DFT results

CsNa2H2F (Immm), neutral F vacancy, 30-atom cell by GW (G0W0@r2SCAN) => computed widest gap in the density of states around EF 2.147 eV, computed highest occupied to lowest unoccupied eigenvalue gap 2.075 eV
SrCaZn2As3 (P-1), neutral As vacancy (7-fold site), 28-atom cell, from the pure elements by HSE06 (remark: doubtful: it includes the strain energy of another functional's geometry) => formation energy E_f 3.2 eV
(1 0 0) ZnRuBaP surface (#129), 7.9 Å thick film by HSE06 (remark: doubtful: it includes the strain energy of another functional's geometry) => specific surface energy 0.8 J/m²
Ni2Hf2Mg, (100)-oriented film, around 7 Å in thickness, indices relative to the ordered structure's axes, outermost Hf exchanged for Sc by rev-vdW-DF2 => E_vac − EF 3.7 eV